Computed values

monoclinic Hf1 Se2 (space group P2_1/c, no. 14) by r2SCAN => mean Hf–neighbor distance (7 nearest neighbors) 2.735 Å
monoclinic Hf2 Ni1 S4 (space group Cm, no. 8) by HSE06 => mean Hf–neighbor distance (7 nearest neighbors) 2.606 Å